Calculated properties

- adsorbate-free TiN(100) paired with non-crystalline SiO2 bearing 4.1 OH per square nanometre, initial uptake of bis(acetylacetonato)dicarbonylruthenium with no inhibitor, precursor pressure of 10 Pa: transition-state theory on r2SCAN+rVV10 (no better than guessing on published processes) (remark: this method missed its lab check on sticking probabilities; first steps on ideal surfaces, not a film's selectivity; one patch of a glass that a learned potential made; the slab has a lower form; this approach missed its lab check on selectivity; uptake on SiO2 is rough; uptake on TiN(100) may be too high) log₁₀(r(TiN(100))/r(SiO2)), T = 250 °C 11.9, log₁₀(r(TiN(100))/r(SiO2)), T = 350 °C 10.4